Computed values

An inhibitor layer of (dimethylamino)trimethylsilane (bound by SiMe3(NMe2) → SiC5H14N* + ½ H2) on Ir(111) (clean surface) (surface cell area 1.59 nm², 0.6 molecules nm⁻²) was studied in r2SCAN+rVV10, where its mean length of the C-Ir bonds to the surface equals 2.11 Å, its mean length of the N-Ir bonds to the surface equals 2.24 Å, its mean Bader charge of a molecule's largest adsorbed fragment equals 0.03 e and its change in the cell's dipole moment from the uninhibited surface (positive if its positive end points outward) equals 0.95 e Å.